Computed values

Cr₄CP₃ (C2, #5) by r2SCAN meta-GGA -> density of states within about 0.4 eV of the Fermi level 0.644 states/eV per atom, energy of mixing from CrP and CrC in the Cmcm structure 104.4 meV/atom